Computed values

* OH-terminated m-HfO2(-111) (terminal OH: 2.3 nm⁻², bridging OH: 2.3 nm⁻²), surface Hf atom (bonded to 5 O, and to Cl of the adsorbate; 1.6 Å below the adsorbate-free surface's top heavy atom) beside intact adsorbed WCl6, coverage 0.76 per nm²: r2SCAN ΔSCF on r2SCAN+rVV10 geometries (remark: its lab check passed, but had no case like this; its calibration, in a metal, may not carry over; at best metastable, as a reacted form is lower; a bond of the surface opens; less sure for a transition metal in a compound) Hf 4f7/2 BE (vs. E_vac of the adsorbate-free surface, one-point calibration to experiment) 21.50 eV